First-principles data

Calculations on cubic Sm3Rh8Sn4 in #225 with DFT-HSE06 (remark: 4f levels left out) yield a computed E_gap of 0.00 eV. With DFT-r2SCAN, we obtain for Y2AuGe in Amm2 a frequency of the highest optical mode at q = 0 neglecting LO–TO splitting of 179 1/cm. Calculations on tetragonal MgHgSi2P4 in #82 with r²SCAN+rVV10, for its lowest face yield a surface energy of 0.95 J m-2. Calculations on CuInSiSe4 in I-4 with DD-RSH-CAM with spin-orbit coupling yield a computed difference between the lowest direct and fundamental band gaps (E_dir − Eg) in DD-RSH-CAM of 0.00 eV. Calculations on monoclinic yttrium nitrate in #14 with DFT-HSE06 yield a computed Eg (direct) of 5.36 eV. Calculations on the (100) surface of Ta3Co3C in Fd-3m with DFT-r2SCAN yield a surface energy per unit area of 3.04 J m-2. Calculations on the (1 1 0) facet of tetragonal SrBe8Cd7Si16As32 in #82 with DFT-r2SCAN (remark: perhaps lowered by a distortion) yield a surface energy per unit area of 0.68 J m-2. Calculations on rhombohedral Fe5Ge2 in #166 with DFT-r2SCAN yield a G-modulus of 36 GPa and an E of 100 GPa. Calculations on rhombohedral YFe(BO3)2 in #148 with DFT-HSE06 yield a computed E_gap of 3.96 eV. With DFT-r2SCAN, we obtain for orthorhombic CrWO4 in #65 a net magnetization of 0.00 Bohr magnetons per atom. With r²SCAN+rVV10, we obtain for stannite copper cadmium tin selenide an equilibrium crystal shape (ECS) elongation of 1, a flatness of the equilibrium crystal habit of 1.38, a Wulff area ratio A_{hkl}/A_total for the dominant form of 25 %, an area-weighted mean surface energy from the Wulff construction of 0.54 J m-2, a formation energy of a 5 nm nanoparticle of -0.332 eV per atom and a particle sphericity from the Wulff construction of 0.94. With DFT-HSE06, we obtain for tetragonal In3AlP4 in #121 a V/N of 24.2 Å³/atom.